First-principles data

| compound | symmetry | theory | remark | energy of mixing ΔE_mix (reference states: Pd₄Ag₅ and Pd₄Cd₅, both in space group I4/mmm) [meV/atom] |
|---|---|---|---|---|
| Pd-Cd-Ag compound Pd₄Cd₃Ag₂ | #71 | MS-PBEl | doubtful: it includes the strain energy of another functional's geometry | -44.76 |